Hf₄ZrCN₄ (Imm2, #44), -0.8% biaxial strain in the (001) plane by MACE-MPA-0 (machine-learned potential) -> energy difference ΔE with respect to the unstrained lattice 2.599 meV per atom, average of the two in-plane principal stresses (tension taken as positive) -4.436 GPa
Ge₃Si₃N₈ (Imm2, #44) by PBE -> average volume per atom 9.3 Å^3/atom
ScGaAs₂O₈ (P4̄, #81) by MACE-MPA-0 (machine-learned potential) -> formation enthalpy -2.00 eV/atom
Si4C3Ge (P3m1), at 4.5 GPa by rev-vdW-DF2 -> average volume per atom 12.6 Å^3/atom
KAlMo2O8 (P-3m1), at 3 GPa by r2SCAN -> calculated direct band gap 4.324 eV
ScRh₃Co₃P₄ (Pm, #6), -2.4% uniaxial strain along [010] by PBEsol -> length of lattice vector a 6.714 Å, cell parameter along the b axis 3.464 Å, c 6.704 Å, calculated density 8.023 g/cm³, mean distance to the closest neighbouring atom 2.279 Å, shortest Co–neighbor distance in the first coordination shell 2.180 Å
InGaS₂ (P6̄m2, #187) by PBE+D3(BJ) -> B0 32 GPa
TiMo₇ (P2/m, #10) by AM05 -> average volume per atom 15.4 Å^3/atom